Simulation summary

HfTe2 (P-3m1); DFT-LDA; near-Fermi-level density of states (DOS, window half-width ≈ 0.2 eV) 0.311 states/eV per atom; mean Fermi velocity ⟨vF⟩ 5.270 10⁵ m/s
(100) FeB-type HfSi surface, film thickness 13.6 Å; DFT (PBE); near-Fermi-level density of states (DOS, window half-width ≈ 0.2 eV) 0.442 states/eV per atom
(001) MoSi2-type Au2Al surface, film thickness 13.1 Å; DFT (PBE); near-Fermi-level density of states (DOS, window half-width ≈ 0.2 eV) 0.265 states/eV per atom
(10-10) Sc2VN3 surface (P-3m1), film thickness 7.9 Å; DFT-LDA; near-Fermi-level density of states (DOS, window half-width ≈ 0.2 eV) 0.440 states/eV per atom
(100) Co2C surface (Pnnm), film thickness 6.5 Å; DFT (r2SCAN); near-Fermi-level density of states (DOS, window half-width ≈ 0.2 eV) 0.666 states/eV per atom; spin polarization near the Fermi level -60.65 %; largest local spin magnetic moment μ_spin 1.313 Bohr magnetons
PtFe3, slab cut parallel to the (111) plane, ~8 Å thick, outermost Pt replaced by Pd; DFT (PBEsol); near-Fermi-level density of states (DOS, window half-width ≈ 0.2 eV) 1.172 states/eV per atom; largest local spin magnetic moment μ_spin 2.803 Bohr magnetons
Ta2PdS6 (C2/m), 2D form, 1-layer; PBE+D3(BJ); near-Fermi-level density of states (DOS, window half-width ≈ 0.2 eV) 0.152 states/eV per atom
NaBi, slab cut parallel to the (110) plane, approx. thickness: 12 Å, orientation: {100} (parent cubic basis), substitution: Ag for outermost Na; WC (remark: doubtful); near-Fermi-level density of states (DOS, window half-width ≈ 0.2 eV) 0.562 states/eV per atom
B2 NiAl (Pm-3m), (110) surface, 12.1 Å film; DFT (PBE); near-Fermi-level density of states (DOS, window half-width ≈ 0.2 eV) 0.497 states/eV per atom
NbO (Pm-3m), (110) surface, 16.8 Å film; DFT (PBEsol); near-Fermi-level density of states (DOS, window half-width ≈ 0.2 eV) 0.511 states/eV per atom
L12 Mg3Sn; WC; near-Fermi-level density of states (DOS, window half-width ≈ 0.2 eV) 0.403 states/eV per atom; mean Fermi velocity ⟨vF⟩ 9.508 10⁵ m/s
(010) h-TiAl2 surface, film thickness 6.1 Å; DFT (PBE) (remark: doubtful: the k-mesh, or the interpolation on it, may be too coarse); near-Fermi-level density of states (DOS, window half-width ≈ 0.2 eV) 0.436 states/eV per atom